{"compound": "KNa5Si4B12", "space_group": "P3m1", "method": "r²SCAN+rVV10", "magnetization M [Bohr magnetons per atom]": 0.00}
{"compound": "strontium scandate", "space_group": "Cmcm, #63", "system": "N incorporated on the O sublattice", "method": "the study of a defect (r²SCAN, against HSE06's band edges)", "ΔHf of the defect at EF = E_VBM + Eg/2 in its most favorable growth limit [eV]": 1.49}